DFT results

Q: What does HSE06 hybrid DFT give for tetragonal Ca1 O4 Se1 (#82)?
A: The theoretical direct band gap is 6.244 eV.

Q: What does MACE-MPA-0 (machine-learned potential) give for Rb2SrOsO6 (Fm-3m) (remark: without LO-TO splitting)?
A: The top zone-centre optical mode is 780 1/cm.